DFT results

formula	symmetry	case	functional	remark	result	experiment
In2AlP2N	#8	-	PBEsol	-	elastic Debye temperature 367.2 K	-
rhombohedral Se	R-3	at 8 GPa	PET-MAD-S 1.6+D3(BJ) (machine-learned potential)	without LO-TO splitting	highest zone-center phonon 235 cm-1	Se (trigonal selenium, P3121) at ambient pressure: highest zone-centre phonon = 237 cm⁻¹ (single crystal, A1, Raman)
LuTaSe4	#13	-	BEEF-vdW	-	volume 25.3 Å³/atom	-
K4GaBr5	#79	+3% biaxial strain in the (001) plane	PBEsol	-	lowest optical phonon at the zone centre (negative if imaginary) 28.95 cm⁻¹; mean electronic relative permittivity 3.034; long-wavelength refractive index (mean over directions) 1.742; birefringence (extraordinary less ordinary index) 0.040	-
Ca3Tl3SeS2Cl3	#8	+2% uniaxial strain along [100], other dimensions held	HSE06	-	calculated smallest direct gap 3.555 eV	-
ZrTa3Ga2	#42	-	PBEsol	-	lowest optical phonon at the zone centre (negative if imaginary) 91.34 cm⁻¹; electron-phonon coupling constant λ 0.405; electrons' mean free path at 300 K 4.676 nm	-
Cd2Mg3ZnS2Se4	P1	-	PBEsol	-	mean electronic relative permittivity 5.630; long-wavelength refractive index (mean over directions) 2.373	-
MgHgSe2	Pmn21	-	SevenNet-l3i5 (machine-learned potential)	-	formation energy -0.64 eV/atom	-
AgSn2	Fm-3m	+0.8% biaxial strain in the (111) plane	r2SCAN+SOC	-	volume 25.4 Å³/atom	-
LiYPdGe	#216	-	PBEsol	-	calculated smallest direct gap 1.001 eV	-
La4S2TeSeH4	C2/m	+1.5% biaxial strain in the (010) plane	PBEsol	without LO-TO splitting	highest zone-center phonon 1051 cm-1	-
Y2NBi	P4/nmm	-	MACE-MPA-0 (machine-learned potential)	-	lowest optical phonon at the zone centre (negative if imaginary) 50.98 cm⁻¹	-